LiNa₂Sb (space group F4̄3m, No. 216)
functional: HSE06
formation energy: -0.55 eV/atom

HfRb₂Br₄I₂ (space group C2/m, No. 12), uniaxial [010] strain of -2.4%
functional: r2SCAN
volume: 37.7 Å³/atom